Computed values

Formula	Space group	Case	Method	Remark	Result
ZrTi2SnS8	P2/m	Sb substituting for Sn, 1 in 4	vdW-DF-cx	doubtful: it includes the strain energy of another functional's geometry	substitution energy E_sub 0.64 eV
TiAl7O12	P1, triclinic	-	DFT-r2SCAN	-	ΔEf -3.23 eV/atom
L12 zirconium trialuminide	Pm-3m, cubic	V_Zr (q = 0), 32-atom cell	MS2	-	density of states N(E) averaged over approximately EF ± 0.4 eV 0.332 states/eV per atom
YbTl3	Pm-3m	(111) surface, 5.4 Å film	DFT-HSE06	4f levels left out	computed band gap 0.00 eV
Ga7AlAs2Sb6	Pm, monoclinic	V_Sb (q = 0) (site 5 of 6), 32-atom cell, from the pure elements	DFT-r2SCAN	-	defect formation enthalpy ΔHf 2.94 eV
Ge6SiC	P1, triclinic	V_C (q = 0), 32-atom cell	GFN1-xTB (tight binding)	-	density of states N(E) averaged over approximately EF ± 0.4 eV 0.227 states/eV per atom
Zn4Ga5Al2(100) slab	C2/m, monoclinic	10.4 Å film	N12	doubtful: it includes the strain energy of another functional's geometry	surface energy γ 0.59 J/m^2
4Hb-tantalum diselenide	P6_3/mmc, hexagonal	Si_Se (site 1 of 2), 1 in 24	rVV10	-	substitution energy E_sub 2.08 eV
MgRuSi4	Fmmm	neutral Si-on-Ru antisite, 24-atom cell, from the pure elements	DFT-PBEsol	doubtful: it relaxed to a cell whose proportions differ from the given one's by over 8%	defect formation enthalpy ΔHf 5.06 eV
Sr8Ag(100) slab	I4/mmm, tetragonal	6.8 Å film	DFT-PBEsol	-	surface energy γ 0.36 J/m^2
GeCu2O4	C2/c, monoclinic	Au_Cu, 1 in 8	DFT-r2SCAN	doubtful: the moment doesn't fit the electron count, so bands are partly filled on this k-mesh	total spin moment ms of the cell 1.84 μB; highest spin magnetic moment among all atomic sites 0.680 μB
CaLa2Zn(110) slab	P4mm, tetragonal	12.9 Å film	DFT-HSE06	doubtful: it includes the strain energy of another functional's geometry	surface energy γ 0.66 J/m^2